Pt2CuIn (No. 123) was studied in DFT-r2SCAN, where its plasma energy equals 5.2 eV, its root mean square Fermi speed equals 0.79 ×10⁶ m/s, its coupling weighted logarithmic mean phonon energy equals 11 meV, its coupling weighted root mean square phonon energy equals 13 meV, its lambda times mean square phonon energy equals 27 meV² and its phonon energy below which half of lambda lies equals 11 meV.
Within DFT-r2SCAN, Tm2AlSi2 (No. 71) is found to have a plasma energy of 4.3 eV, a root mean square Fermi speed of 0.52 ×10⁶ m/s, a states of both spins at Fermi level of 0.51 per eV per atom, an electron phonon coupling lambda of 0.46, a transport electron phonon coupling of 0.46 and a phonon energy below which half of the transport coupling lies of 23 meV.
Zr3NiN (No. 63) was studied in DFT-r2SCAN, where its plasma energy (a) equals 3.7 eV, its plasma energy (b) equals 3.4 eV and its plasma energy (c) equals 2.8 eV.
Within DFT-r2SCAN, LaNi (No. 63) is found to have a plasma energy (a) of 4.7 eV, a plasma energy (b) of 3.4 eV and a plasma energy (c) of 5.3 eV.